First-principles data

| compound | space group | functional | remark | energy relative to the I-42m order [meV/atom] |
|---|---|---|---|---|
| HfZr2Pt4Bi4 | Ama2 | r2SCAN meta-GGA | - | 4.501 |
| As4In2MgSn | C2, no. 5 | PET-MAD-S 1.6 (machine-learned potential) | - | 3.472 |
| Cu2Se4ZnZr | Aem2, no. 39 | revPBE0 | doubtful: it includes the strain energy of another functional's geometry | 78.28 |
| Li2MoNaO4 | I-4, no. 82 | RPA@r2SCAN | - | 35.87 |
| BiCu2ScSe4 | Pmm2, no. 25 | HSE06 hybrid DFT | - | 1.204 |
| MgCd3Te4 | Pc | r2SCAN+D4 | doubtful: it includes the strain energy of another functional's geometry | -0.113 |
| CdPbRb2Te4 | P42/mcm, no. 132 | PBEsol+D3(BJ) | doubtful: it includes the strain energy of another functional's geometry | 16.23 |
| BeCu2PbSe4 | C2, no. 5 | HSE06 hybrid DFT | doubtful: it includes the strain energy of another functional's geometry | -9.621 |